First-principles data

- 4H-SiC, substitutional Cu on the C site (CuC), lattice site of multiplicity 2 and Wyckoff letter a, bonded to 4 Si, bond lengths averaging 1.89 Å: r²SCAN with HSE06 band edges (remark: a charge may not be stable; this method missed its lab check on levels) no-phonon line energy for electron trapping by the defect in charge state +2 1.79 eV, relaxation energy for electron capture in charge state +2 0.49 eV, ⟨ħω⟩ (e⁻ capture, initial q = +2) 62 meV, lower bound on the Huang–Rhys factor S for electron capture in charge state +2 7.8, classical barrier for nonradiative electron capture in the +2 charge state 0.88 eV, luminescence band width at 300 K for capture of an electron by the defect with charge +2 0.45 eV
- gas-phase oxidative addition RhCp(CO) + SiH4 → RhH(SiH3)Cp(CO): ωB97X-D3(BJ) Si···H distance for the cleaved bond in the product 2.36 Å, Mayer bond order (MBO) of the cleaved Si–H bond in the product 0.11, r_Rh–Si (new bond, product geometry) 2.31 Å, Mayer bond order of the product's new rhodium–silicon bond 0.89, r_Rh–H (new bond, product geometry) 1.56 Å, Mayer bond order of the product's new rhodium–hydrogen bond 0.80
- Al on Cu's site in amorphous Cu50Zr50, mean over sites: RPBE on r²SCAN geometries (remark: not checked against measurements; a learned potential made the glass; only 1 site gave a value; sites were chosen for an easy hop of the host's atom) attractive interaction energy with a neighbouring Cu vacancy (negative if repulsive) 0.01 eV
- the reaction CH3C(CH2)N* → CH3C(CH)N* + H* on Co/Si-terminated CoSi(100): rev-vdW-DF2 (remark: not checked against measurements) energy of reaction with all species adsorbed separately 0.10 eV
- low-density a-InGaZnO4 model with ρ = 5.24 g·cm⁻³, H atom (neighbours Ga at 1.65 Å (which has 3 O), Zn at 1.94 Å (3 O); nearest O at 2.58 and 2.74 Å) at an O vacancy holding one H (charge 0; as H on metal; the missing O was bonded to 1 In, 1 Ga and 1 Zn; nearest metals Ga at 1.9 Å, Zn at 2.3 Å, In at 2.3 Å, Zn at 2.7 Å and In at 3.2 Å): HSE06 on r²SCAN geometries (remark: a learned potential made the glass; it may ionize in a larger cell; this form is never the stable one in HSE06) atomic s spin population ρs in the PAW sphere 0.009 electrons
- surface-bound CH3CH(CH3)O on the mixed Si/Ti-terminated (0001) plane of Ti5Si3, in-plane cell area 1.44 nm²: r²SCAN+rVV10//rev-vdW-DF2 (remark: not checked against measurements; run without spin, with rev-vdW-DF2's change with spin added; the program warned about an electronic state) average formation energy per adsorbate at a coverage of 5.6 nm⁻², relative to gas-phase CH4, H2O and H2 0.66 eV
- hydroxylated monoclinic HfO2(-111), with 2.3 terminal OH and 2.3 bridging OH per nm², Si atom (bonded to 4 Cl, and to O of the surface) of intact adsorbed SiCl4, coverage 0.76 per nm²: r²SCAN on r²SCAN+rVV10 geometries (remark: at best metastable, as a reacted form is lower) Bader charge on Si in the ground state 2.94 e, net Bader charge of the core-ionized silicon atom, core-hole charge included 2.33 e, change in adsorbate Bader electron population from the ground state to the core-hole state (overestimates electron transfer) 0.29
- Ru(0001) surface with a 1/4 ML p(2×2) oxygen adlayer in hcp hollow sites, C atom (bonded to 3 C and Ru; one of 3 alike) of intact adsorbed (2,4-dimethylpentadienyl)(ethylcyclopentadienyl)ruthenium, adsorbate coverage of 0.99 per nm²: r²SCAN+rVV10 shortest C–C bond length 1.43 Å, length of the longest carbon–carbon bond 1.50 Å, bond length d(C-Ru) 2.24 Å, height relative to the topmost heavy atom of the surface before adsorption 3.7 Å
- Ti2AlN (P63/mmc, hexagonal), substitutional Ru on the Ti site (RuTi): r²SCAN QTAIM atomic charge q(Ru) -1.39 e, local magnetic moment on Ru 0.0 μB, V_rel -3.2 Å^3, minimum Ru-N distance 2.22 Å, minimum Ru-Al distance 2.64 Å
- α-cristobalite SiO2(101) with 4.9 Q³ silanols/nm², C atom (in C3H7ClSi; bonded to 2 H, C and Si) of the adsorbed product of the step O-Si(nPr)Cl2* + H → O-Si(nPr)Cl* + HCl (earlier: Si(nPr)Cl3 binds at O-H and loses Cl as HCl), adsorbate coverage of 0.61 per nm²: r²SCAN+rVV10 (remark: the product may have lower forms) shortest C–H bond 1.09 Å, max. C-H bond distance 1.10 Å, internuclear distance of the carbon-carbon bond 1.53 Å, bond length d(C-Si) 1.87 Å, height relative to the topmost heavy atom of the surface before adsorption 2.0 Å
- layered hexagonal (held flat) GaN with B on 4.17% of the cation sites, clamped to the wurtzite phase's (0001) plane at -2% biaxial strain, one quasi-random Ga46B2N48 cell: r²SCAN (remark: not checked against measurements) a-axis lattice parameter 3.094 Å, unit-cell dimension along the c axis 5.690 Å
- (0001)-oriented graphite, one impact of a neutral 36 eV Ar atom, incident along the normal, on a line that passes 0.08 Å from C at the top and 1.36 Å from C at the top, slab at 0 K, at the moment of the greatest force on the projectile: RPBE on r²SCAN geometries (remark: not checked against measurements; one trajectory, not a mean) PE vs. resting slab + distant projectile 18.68 eV
- amorphous Ga-Zn oxide (Ga:Zn = 2:1), O atom (bonded to 1 Ga and 2 Zn; 3.12 Å from the defect) at interstitial H (charge +1; as a hydroxyl; nearest metals Ga at 2.4 Å, Zn at 2.5 Å, Zn at 2.5 Å, Ga at 2.7 Å and Ga at 2.8 Å): r²SCAN (remark: such values missed their lab check; a learned potential made the glass) nuclear quadrupole coupling constant C_Q of ¹⁷O 5.62 MHz, EFG asymmetry parameter η 0.36
- gaseous WO2Et2, name: diethyldioxotungsten: ωB97M-V//ωB97X-D3(BJ) (remark: not checked against measurements) vertical ionization energy 10.29 eV, IE_ad (rearranged cation structure) 9.49 eV, vertical EA 0.73 eV, adiabatic electron affinity (AEA) 1.34 eV, vertical detachment energy of the anion 2.02 eV
- the gas-phase dissociative ionization e⁻ + RhH(PF3)3 → Rh(PF3)3 + H⁺ + 2 e⁻: r²SCAN-D4//ωB97X-D3(BJ) (remark: not checked against measurements) 0 K thermochemical threshold energy 16.70 eV
- 2H-MoSe2 (P63/mmc), C on Mo's site, with the pure elements as reservoirs: rev-vdW-DF2 with HSE06 band edges (remark: not checked against measurements) formation energy (EF = Eg/2) 6.93 eV, defect charge state q (EF at midgap) -1 e